With HSE06@PBE, we obtain for Cd4S3Se (No. 156) (pressurized to 8 GPa) a calculated smallest direct gap of 1.841 eV.
Calculations on SnSiO4 (No. 4) with DFT (PBEsol) yield a calculated band gap of 2.47 eV.
With DFT (PBEsol), we obtain for PbCaNb2O6 (No. 123) a density of 6.825 g/cm³, a mean distance to the nearest neighbour of 2.156 Å, a lattice constant a of 4.002 Å, a lattice constant c of 8.038 Å and a mean distance from the Pb site to its 12 nearest neighbours of 2.881 Å.
With DFT (PBE), we obtain for TlGaPAs (No. 156) (-2% axial strain in the [0001] direction) (remark: doubtful) a density of states within about 0.2 eV of the Fermi level of 0.042 states/eV per atom.